Calculated properties

| Crystal | Symmetry | Case | Functional | Remark | Highest Γ-point phonon frequency [cm-1] |
|---|---|---|---|---|---|
| Nb1 Ru7 | P-6m2, no. 187 | - | SevenNet-0 (machine-learned potential) | without LO-TO splitting | 230 |
| Cu2 In1 | Cmcm, no. 63 | - | DFT (PBEsol) | without LO-TO splitting | 221 |
| As2 Cs1 Hg2 Rb1 | P-3m1, no. 164 | - | SevenNet-l3i5 (machine-learned potential) | without LO-TO splitting | 129 |
| Al6 As1 P2 Sb3 | C2/m, no. 12 | - | r2SCAN meta-GGA | without LO-TO splitting | 312 |
| C3 Si7 | I-4m2, no. 119 | - | HSE06 hybrid DFT | without LO-TO splitting | 823 |
| B2 Co2 La1 | I4/mmm, no. 139 | (001)-plane biaxial strain: -3% | r2SCAN meta-GGA | without LO-TO splitting | 636 |
| Br2 I2 Sn1 | C2/c, no. 15 | - | rVV10 | without LO-TO splitting | 238 |
| K2Li4BiAs | Pmm2 | - | PET-MAD-S 1.6 (machine-learned potential) | without LO-TO splitting | 424 |
| ScPtCu | I4mm | - | PET-OMat-S (machine-learned potential) | without LO-TO splitting | 243 |
| Ag1 O1 Sc1 | P4/nmm, no. 129 | lattice fixed to that of LuAgO | r2SCAN meta-GGA | without LO-TO splitting | 533 |
| Au1 Ga1 O8 Se2 | C2/m, no. 12 | - | DFT (PBEsol) | without LO-TO splitting | 887 |
| Ba2Sn3O8 | C2/m | +0.75% biaxial strain in the (001) plane | DFT (PBEsol) | without LO-TO splitting | 593 |
| Ga4AlP4As | I-4m2 | - | HSE06 hybrid DFT | without LO-TO splitting | 460 |
| As2 Ba1 Pd1 | Cmcm, no. 63 | - | DFT (PBEsol) | without LO-TO splitting | 207 |
| SeTe2 | P1 | - | rVV10 | doubtful: the cells may differ in a second way, such as a distortion that only some of them made, so their differences needn't come from the stated change; without LO-TO splitting | 158 |
| Co1 Zr3 | Cmcm, no. 63 | strained +0.75% in shear between [010] and [001] | r2SCAN meta-GGA | without LO-TO splitting | 217 |
| Ba2 Mg3 Si1 | R-3m, no. 166 | - | HSE06 hybrid DFT | without LO-TO splitting | 276 |
| Ag1 B1 Hg2 Te4 | I-4, no. 82 | - | r2SCAN meta-GGA | without LO-TO splitting | 487 |
| Mg1 Si1 Zr2 | P4/mmm, no. 123 | - | HSE06 hybrid DFT | without LO-TO splitting | 328 |
| C1 F1 La1 O3 | P-62m, no. 189 | strained +3.6% in shear between [0001] and [11-20] | DFT (PBEsol) | without LO-TO splitting | 1451 |
| Rh4Bi4Se3S | R3 | -0.8% uniaxial strain along [11-20] | DFT (PBEsol) | without LO-TO splitting | 287 |
| Co2GaBiO6 | R3 | - | r2SCAN meta-GGA | not the ground state; without LO-TO splitting | 600 |
| Au3 Pt1 | P4/mmm, no. 123 | - | DFT (PBEsol) | without LO-TO splitting | 167 |
| Br6 K1 Na1 Pb2 | R3, no. 146 | - | DFT (PBEsol) | without LO-TO splitting | 145 |